When the reaction O-H* + SiH3(NiPr2) → O-SiH3* + HNiPr2 (first ligand exchange) on hydroxylated m-HfO2(-111) (2.3 terminal OH, 2.3 bridging OH and 2.3 H2O per nm²) (lateral cell area of 1.31 nm²) is calculated with r2SCAN+rVV10, the Bader charge of the reacting O atom at the transition state is -1.33 e, the Bader charge of the reacting H atom at the transition state is 0.57 e, the Bader charge of the reacting Si atom at the transition state is 3.01 e and the Bader charge of the reacting N atom at the transition state is -1.38 e. We ran r2SCAN+rVV10 on the reaction O-H* + SiH3Cl → O-SiH3* + HCl (first ligand exchange) on α-cristobalite SiO2(101) with 4.9 single silanols per nm² (1.63 nm² cell) (remark: charges from the smooth valence density) and found that its Bader charge on the reacting O atom in the transition state is -1.55 e, its Bader charge on the reacting H atom in the transition state is 0.72 e, its Bader charge on the reacting Si atom in the transition state is 2.70 e and its Bader charge on the reacting Cl atom in the transition state is -0.75 e.